Calculated properties

r2SCAN+rVV10 gives layered h-Al0.67Sc0.33N (constrained flat) with 6.25 cat.% Mg and charge-compensating nitrogen vacancies (2.08% of N sites) (cell and ions relaxed to zero stress, single Al29Sc16Mg3N47 SQS cell) (remark: not checked against measurements) a unit-cell edge length a of 3.455 Å and a c-axis length of 4.281 Å.